We ran r2SCAN meta-GGA on monoclinic (P21/c) HfO2 with Nd on 6.25% of the cation sites and compensating vacancies on 1.56% of the O sites (stress-free, one quasi-random Hf30Nd2O63 cell) (remark: not checked against measurements) and found that its shortest pseudocubic lattice parameter is 5.139 angstrom, its median of the three pseudocubic lattice parameters is 5.218 angstrom and its longest pseudocubic axis is 5.311 angstrom.

We ran r2SCAN+rVV10 on monoclinic (P21/c) HfO2 (clamped to the polar phase's (011) plane at +1% biaxial strain, in its own lowest orientation) (remark: not checked against measurements) and found that its shortest pseudocubic lattice parameter is 4.970 angstrom, its median of the three pseudocubic lattice parameters is 5.218 angstrom and its longest pseudocubic axis is 5.283 angstrom.